Calculated properties

Q: What does r2SCAN+rVV10 give for CaLa2Se4 in Cmcm, no. 63?
A: The hole mass (along c) is 0.38 m_e, the hole mass (along a) is 5.0 m_e and the hole mass (along b) is 6.5 m_e.

Task: estimate the DFT (r2SCAN) result for Rb2RaTa2O7 in I4/mmm, no. 139.
Answer: hole mass (in the ab plane) 1.9 m_e

Task: estimate the DFT (r2SCAN) result for Sr6CdHf(BO3)6 in R-3, no. 148.
Answer: hole mass (in the ab plane) 6.7 m_e and hole mass (along c) 5.8 m_e

Q: What does r2SCAN+rVV10 give for Al5Sb3Te3 in Pmm2, no. 25?
A: The hole mass (along a) is 0.30 m_e and the hole mass (along c) is 1.8 m_e.

Q: What does DFT (r2SCAN) give for PrCd3P3 in P6_3/mmc, no. 194?
A: The hole mass (in the ab plane) is 0.35 m_e and the hole mass (along c) is 1.1 m_e.

Q: What does r2SCAN+rVV10 give for C34H22N4O8 in P-1, no. 2?
A: The hole mass (at 12° from a) is 7.0 m_e and the hole mass (at 4° from b) is 33 m_e.

Task: estimate the DFT (r2SCAN) result for Ca2MgSi2O7 in P2_1/c, no. 14.
Answer: hole mass (along c) 3.1 m_e, hole mass (along b) 8.1 m_e and hole mass (normal to the bc plane) 37 m_e

Q: What does DFT (r2SCAN) give for ScVO4 in P2/c, no. 13?
A: The hole mass (at 4° from a) is 0.76 m_e, the hole mass (at 4° from the normal to the ab plane) is 2.4 m_e and the hole mass (along b) is 14 m_e.

Task: estimate the r2SCAN+U result for CrVO4-type TiPO4 in Cmcm, no. 63.
Answer: hole mass (along c) 5.2 m_e, hole mass (along a) 11 m_e and hole mass (along b) 50 m_e

Q: What does r2SCAN+rVV10 give for CsTl2LaBr6 in R3, no. 146?
A: The hole mass (in the ab plane) is 1.4 m_e and the hole mass (along c) is 2.2 m_e.

Q: What does r2SCAN+U give for Ca2NiF6 in P4_2/mnm, no. 136?
A: The hole mass (in the ab plane) is 24 m_e.

Q: What does DFT (r2SCAN) give for Ta2CoRhSn2 in Pm, no. 6?
A: The hole mass (along b) is 0.93 m_e, the hole mass (at 2° from a) is 1.3 m_e and the hole mass (at 2° from the normal to the ab plane) is 5.3 m_e.

Q: What does r2SCAN+rVV10 give for C7H4F2O2 in P2_1/c, no. 14?
A: The hole mass (along a) is 1.8 m_e and the hole mass (along c) is 38 m_e.

Task: estimate the r2SCAN+rVV10 result for Sr2PbSe3 in Immm, no. 71.
Answer: hole mass (along b) 0.17 m_e, hole mass (along c) 3.3 m_e and hole mass (along a) 9.2 m_e

Task: estimate the DFT (r2SCAN) result for Sr2NpZrO6 in C2/m.
Answer: hole mass (along b) 11 m_e and hole mass (at 19° from the normal to the ab plane) 14 m_e

Task: estimate the DFT (r2SCAN) result for K2SrZn2O4 in C2/m.
Answer: hole mass (along b) 4.5 m_e, hole mass (at 14° from a) 5.8 m_e and hole mass (at 14° from the normal to the ab plane) 12 m_e